With HSE06, we obtain for GaAlSe3 in P31c a calculated VBM–CBM gap of 2.19 eV.